crystal & theory & remark & result \\
\hline
MoP (50-52) twin boundary (WC type) & r²SCAN & a lower structure may exist; may depend on the cell's size & minimum Mo–Mo separation 3.04 Å; shortest Mo-P contact 2.26 Å; minimum P–P separation 2.13 Å \\
Σ73 (11 -3 4)[11-2] symmetric tilt grain boundary in bcc Mo & r²SCAN & - & minimum Mo–Mo separation 2.52 Å \\
(105) symmetric tilt boundary with tilt axis [010] in C11b MoSi$_{2}$ & r²SCAN & - & minimum Mo–Mo separation 3.14 Å; shortest Mo-Si contact 2.42 Å; minimum Si–Si separation 2.31 Å \\